{"compound": "rhombohedral H6SeSBr2", "space_group": "R3m, rhombohedral", "system": "biaxial ε∥ = -0.5%, (0001) plane", "method": "r2SCAN+D3(BJ)", "remark": "doubtful: it relaxed to a cell whose proportions differ from the given one's by over 8%", "electron band mass [m₀]": 0.55}
{"compound": "tetragonal Sr3Ge2O7", "space_group": "I4/mmm, tetragonal", "method": "GGA-PBEsol", "electron band mass [m₀]": 0.35}
{"compound": "rhombohedral RhAuO2", "space_group": "R-3m, rhombohedral", "system": "[1-100], [0001] shear strain component = +1.8%", "method": "BLYP", "remark": "doubtful", "electron band mass [m₀]": 0.49}
{"compound": "trigonal HfCdF6", "space_group": "P3, trigonal", "method": "GGA-PBEsol", "electron band mass [m₀]": 0.71}
{"compound": "trigonal ordered Mg0.5Cd0.25Zn0.25O", "space_group": "P3m1, trigonal", "system": "biaxial ε∥ = +2.4%, (0001) plane", "method": "vdW-DF-cx", "remark": "doubtful: the differences between the cells may be largely numerical noise or rounding", "electron band mass [m₀]": 0.23}
{"compound": "hexagonal PbS2", "space_group": "P63mc, hexagonal", "method": "SCAN", "remark": "doubtful: the gap is so narrow that the bands may be inverted", "electron band mass [m₀]": 0.28}
{"compound": "beta-V2Zn2O7", "space_group": "C2/m, monoclinic", "method": "HSE06", "remark": "doubtful", "electron band mass [m₀]": 1.30}
{"compound": "monoclinic WSrBa2S6", "space_group": "C2/m, monoclinic", "method": "r²SCAN", "electron band mass [m₀]": 0.47}
{"compound": "C2H8BrN", "space_group": "C2/m", "method": "HSE06+D3", "electron band mass [m₀]": 0.88}
{"compound": "tetragonal AlLiSe2", "space_group": "I-42d, tetragonal", "system": "uniaxial strain ∥ [100]: -2.4%, transverse dimensions constant", "method": "HSE06", "electron band mass [m₀]": 0.38}
{"compound": "CaSnO3", "space_group": "R-3", "method": "r²SCAN", "electron band mass [m₀]": 0.38}
{"compound": "1T-HfS2", "system": "-2% [0001] uniaxial strain", "method": "r²SCAN", "electron band mass [m₀]": 0.60}
{"compound": "CsKGe2As2", "space_group": "P3m1", "method": "MVS", "electron band mass [m₀]": 0.46}
{"compound": "orthorhombic TiLaNO2", "space_group": "I212121, orthorhombic", "system": "biaxially strained by +3% in the (001) plane, cell otherwise fixed", "method": "GGA-PBEsol", "electron band mass [m₀]": 1.08}
{"compound": "monoclinic ordered SrZr0.5Ti0.5O3", "space_group": "C2/m, monoclinic", "method": "r²SCAN", "remark": "doubtful", "electron band mass [m₀]": 0.76}
{"compound": "tetragonal ZnBa3As2O", "space_group": "P4/mmm, tetragonal", "system": "at 2 GPa", "method": "mTASK", "electron band mass [m₀]": 0.65}